Simulation summary

DFT (r2SCAN) predicts that Hf2MnZn [No. 123] has a number of 5d electrons per hafnium atom in filled states of 3.3, a Hf 5d-band center vs. E_F (occupied states) of -2.07 eV, a number of 3d electrons per manganese atom in filled states of 6.0, a Mn 3d-band center vs. E_F (occupied states) of -1.37 eV, a number of 3d electrons per zinc atom in filled states of 9.9 and a Zn 3d-band center vs. E_F (occupied states) of -7.28 eV.
hybrid DFT (HSE06) predicts that NaSc2PaO6 [No. 146] has a calculated VBM–CBM gap of 5.2 eV.